First-principles data

Within DFT-PBEsol, the tetragonal HfCu$_4$Zn$_4$(100) surface [No. 139] (8.4 Å film) (remark: doubtful) is found to have a N(E) within ~0.2 eV of E$_F$ of 0.342 states/eV per atom.
Within DFT-HSE06, the Br$_\text{Se}$ defect in a sheet of Mo$_2$S$_2$SeTe (1 in 6) is found to have a calculated widest gap in the density of states around E$_F$ of 0.762 eV, a calculated HOMO-LUMO energy gap ΔE$_{HL}$ of 0.752 eV, a total spin magnetic moment of the cell of 1 μB and a maximum local spin moment of 0.521 μB.
BaAuGe [P63/mmc] was studied in DFT-r2SCAN, where its lattice parameter a equals 4.466 Å and its c equals 9.792 Å.
Within vdW-DF3-opt1, IrRhGa8Al2 [I422] (remark: doubtful: it includes the strain energy of another functional's geometry) is found to have a formation energy of -0.33 eV per atom.
Within DFT-PBEsol, the monoclinic Cd$_2$ZnTe$_3$(100) surface [No. 5] (6.7 Å film) is found to have a calculated minimum direct energy gap of 1.559 eV.
the tetragonal IrRh$_2$(001) surface [No. 141] (11.4 Å film) was studied in DFT-HSE06 (remark: doubtful: it includes the strain energy of another functional's geometry), where its surface energy γ equals 3.12 J m-2.
The neutral Ga$_\text{Cr}$ defect in rhombohedral Zn$_2$Cr$_3$GaSe$_8$ [No. 166] (28-atom cell, from the pure elements) was studied in r²SCAN+rVV10 (remark: not the ground state), where its formation energy E$_f$ equals 0.82 eV.
Within DFT-r2SCAN, the trigonal Al$_4$N$_2$PAs(11$\bar{2}$0) surface [No. 156] (8.8 Å film) is found to have a calculated E$_{gap}$ of 1.48 eV.
The neutral P$_\text{Ga}$ defect (next to 1 N) in trigonal Ga$_2$Al$_2$NP$_3$ [No. 156] (32-atom cell) was studied in DFT-HSE06, where its calculated widest gap in the density of states around E$_F$ equals 0.437 eV and its calculated HOMO-LUMO energy gap ΔE$_{HL}$ equals 0.000 eV.
The Ag$_\text{Pt}$ defect in rhombohedral PtCoO$_2$ [No. 166] (25% Ag) was studied in r²SCAN+rVV10, where its N(E) within ~0.4 eV of E$_F$ equals 0.186 states/eV per atom.
tetragonal V$_2$MoWO$_{10}$ [No. 81] was studied in DFT-PBEsol, where its formation energy equals -2.20 eV per atom.
the hexagonal Ta$_3$NbC$_2$N$_2$(11$\bar{2}$0) surface [No. 187] (7.4 Å film) was studied in N12, where its N(E) within ~0.2 eV of E$_F$ equals 0.614 states/eV per atom.
Within DFT-HSE06, the (100) surface of PtCu3 [I4/mmm] (5.6 Å film) is found to have a WF of 4.70 eV.
The In$_\text{Mg}$ defect (14-fold site) in rhombohedral Mg$_4$Rh$_2$AuCu [No. 166] (1 in 16) was studied in DFT-HSE06, where its N(E) within ~0.4 eV of E$_F$ equals 0.320 states/eV per atom.
Within r²SCAN+D3(BJ)+SOC, the neutral Mo$_\text{Ta}$ defect in tetragonal Ta$_2$Mo$_3$ [No. 139] (25-atom cell) is found to have a N(E) within ~0.4 eV of E$_F$ of 0.497 states/eV per atom.
the monoclinic CdSnAsSb(010) surface [No. 9] (13.4 Å film) was studied in DFT-HSE06, where its electron affinity χ equals 4.13 eV.